DFT results

reaction Rh(C2H4)2(Cp)* + H* → Rh(C2H4)2* + CpH* on Rh(100) | optB88-vdW//rev-vdW-DF2 (remark: this method puts whole depositions too far uphill; an adsorbate's ring lies on the surface, and has nearly left its metal) | reaction energy relative to isolated adsorbed species, without coadsorbate interactions -0.62 eV
ring cleavage of surface-bound cyclo[CCCHCHCHCH] to give the open-chain species CCHCHCHCHC* on Pt(111) | r2SCAN+rVV10//rev-vdW-DF2 (remark: not checked against measurements) | reaction energy relative to isolated adsorbed species, without coadsorbate interactions -0.22 eV
(101) surface of α-cristobalite SiO2 with 4.9 Q³ silanols per nm², reaction O-AlEt2* + N2H4 → O-AlEt(NHNH2)* + C2H6 (co-reactant's ligand exchange; following O-H* + AlEt3 → O-AlEt2* + C2H6; the grafted Al is bonded to one O and one OH of the surface), 1.63 nm² cell | RPBE//r2SCAN+rVV10 (remark: not checked against measurements) | energy of reaction ΔE_r (reactants and products both separated) -0.80 eV | reaction energy ΔE at the best site sampled, with reactants and products at infinite separation -1.25 eV | net energy change for adsorption plus surface reaction, starting from separated reactants and excluding product desorption -0.46 eV | desorption energy E_des of the gaseous product -0.33 eV
decomposition of adsorbed Ir(CH2CHCH2)(CO)3 to adsorbed Ir(CO)3 and adsorbed CH2CHCH2 on the Ir(100) surface | RPBE//rev-vdW-DF2 (remark: this method puts whole depositions too far uphill) | reaction energy relative to isolated adsorbed species, without coadsorbate interactions -0.61 eV
H2* splitting into 2 H* on Ru(10-15) precovered with 1.8 dmbd per nm², 1.69 nm² cell, dmbd: 2,3-dimethylbutadiene | RPBE//rev-vdW-DF2 (remark: not checked against measurements; an adsorbed state may be short-lived; it may split as it lands) | reaction energy relative to isolated adsorbed species, without coadsorbate interactions -0.69 eV
surface step Al(N(CH3)2)* + H* → Al* + HN(CH3)2* on the Al-terminated Ni2Al3(10-11) surface | rev-vdW-DF2 (remark: this method puts whole depositions too far uphill) | reaction energy relative to isolated adsorbed species, without coadsorbate interactions 0.13 eV
the reaction HCOOH* → HCO* + OH* on Mo(110) precovered with 2.7 CH2CHCH2 per nm², 1.12 nm² cell | rev-vdW-DF2 (remark: not checked against measurements) | reaction energy relative to isolated adsorbed species, without coadsorbate interactions -1.46 eV
the reaction HMe-amd* → Me-amd* + H* on Co/Si-terminated CoSi2(110), HMe-amd: N,N'-dimethylacetamidine, Me-amd: N,N'-dimethylacetamidinate | RPBE//rev-vdW-DF2 (remark: not checked against measurements) | reaction energy relative to isolated adsorbed species, without coadsorbate interactions -0.32 eV